{"compound": "LaAlF6", "space_group": "R-3m", "method": "HSE06", "theoretical energy band gap [eV]": 8.6}